Q: What does AM05 give for Al2 Co5 Fe1 V4 (I4/mmm, #139) (remark: doubtful: it includes the strain energy of another functional's geometry)?
A: The ΔH_mix relative to V2Fe3Al (P4/mmm) and V2Co3Al (P4/mmm) is -3.088 meV/atom.